First-principles data

[HSE06] Ca2MoO6Y in P21/c, no. 14: high-frequency dielectric constant = 4.36, index of refraction (n) = 2.09, birefringence δ = 0.039, reflectance in the transparent region below the gap = 0.124, electronic polarisability = 16.3 Å³ per formula unit